Computed values

Q: What does MACE-MPA-0 (machine-learned potential) give for FeGa4Al (space group I4/mcm) (+1% strain applied along the [110] axis)?
A: The cell volume per atom is 15.5 Å3/atom.

Q: What does mBEEF give for V2Sn (space group I4/mmm)?
A: The cell volume per atom is 15.5 Å3/atom.